Calculations on LiVF3 in R-3m with r2SCAN yield a density ρ of 4.03 g/cm3, an E_compound − E_competing phases of 517 meV atom⁻¹ and a cohesive energy (E_coh) of 4.35 eV per atom. Calculations on LaFe2P2 in I4/mmm with r2SCAN+rVV10 yield a density ρ of 6.22 g/cm3, an E_compound − E_competing phases of 6 meV atom⁻¹, a cohesive energy (E_coh) of 5.16 eV per atom and a Fermi-level density of states of 0.43 per eV per atom. With r2SCAN, we obtain for HfNbBe2B2 in P63/mmc, no. 194 a density ρ of 8.11 g/cm3, a cohesive energy (E_coh) of 6.14 eV per atom and a Fermi-level density of states of 0.26 per eV per atom. With r2SCAN, we obtain for Pt2ZrIn in P63/mmc a density ρ of 13.21 g/cm3, an E_compound − E_competing phases of 10 meV atom⁻¹, a cohesive energy (E_coh) of 5.82 eV per atom and a Fermi-level density of states of 0.52 per eV per atom. Calculations on LiBeAs in R3m, no. 160 with r2SCAN yield a density ρ of 3.75 g/cm3 and a cohesive energy (E_coh) of 3.28 eV per atom. Experimentally, LiBeAs (ZrSiS type, P4/nmm) has a density of 3.41 g/cm³ (single crystal). With r2SCAN, we obtain for CaB2C2 in I4/mcm, no. 140 (NSP calculation) a density ρ of 2.68 g/cm3, a cohesive energy (E_coh) of 6.36 eV per atom and a Fermi-level density of states of 0.02 per eV per atom. Calculations on MgV2B6 in R-3m, no. 166 with PBE yield a density ρ of 4.30 g/cm3, an E_compound − E_competing phases of -20 meV atom⁻¹, a cohesive energy (E_coh) of 6.09 eV per atom and a Fermi-level density of states of 0.12 per eV per atom. With r2SCAN+U, we obtain for AgMnF3 in Imma a density ρ of 5.39 g/cm3 and an E_compound − E_competing phases of 22 meV atom⁻¹. With r2SCAN, we obtain for ZrCu in Pm-3m, no. 221 (NSP calculation) a density ρ of 7.46 g/cm3, a cohesive energy (E_coh) of 4.88 eV per atom and a Fermi-level density of states of 1.522 per eV per atom. When ZrCu (amorphous) is measured, the density is 7.3 g/cm³. With PBE, we obtain for NpBi in P4/mmm, no. 123 a density ρ of 13.09 g/cm3, a cohesive energy (E_coh) of 3.77 eV per atom and a Fermi-level density of states of 4.05 per eV per atom. With r2SCAN, we obtain for EuBeSi in I41md a density ρ of 5.42 g/cm3, a cohesive energy (E_coh) of 3.95 eV per atom and a Fermi-level density of states of 0.90 per eV per atom. With r2SCAN, we obtain for NaAuO2 in Cmcm, no. 63 a density ρ of 7.13 g/cm3, an E_compound − E_competing phases of 42 meV atom⁻¹ and a cohesive energy (E_coh) of 3.40 eV per atom. With r2SCAN, we obtain for La8Ni2Sb5 in P1, no. 1 a density ρ of 6.63 g/cm3, a cohesive energy (E_coh) of 4.63 eV per atom and a Fermi-level density of states of 0.67 per eV per atom. With r2SCAN+U, we obtain for Li2CoSiO4 in I-4, no. 82 a density ρ of 3.33 g/cm3. Calculations on LiLuCd2 in Fm-3m, no. 225 with r2SCAN yield a density ρ of 7.88 g/cm3, an E_compound − E_competing phases of 64 meV atom⁻¹, a cohesive energy (E_coh) of 2.24 eV per atom and a Fermi-level density of states of 0.54 per eV per atom. Calculations on Cr3MnSi2B4 in Pmm2 with PBE yield a density ρ of 5.81 g/cm3, an E_compound − E_competing phases of 64 meV atom⁻¹, a cohesive energy (E_coh) of 5.43 eV per atom and a Fermi-level density of states of 0.46 per eV per atom.